Compound; System; Method; Remark; C_Q (e²qQ/h) of ¹¹⁵In [MHz]
amorphous In-Ga-Zn-O (In:Ga:Zn = 3:1:2); "In atom (bonded to 5 O and 1 H; to 6 O without the defect; 2.06 Å from the defect) at an O vacancy holding one H (charge +1; as H on metal; the missing O was bonded to 2 In, 1 Ga and 1 Zn; nearest metals Zn at 2.0 Å, In at 2.1 Å, Ga at 2.3 Å, In at 2.5 Å and Zn at 3.2 Å)"; LAK on r2SCAN geometries; "such values missed their lab check, which had only other elements; a learned potential made the glass"; 293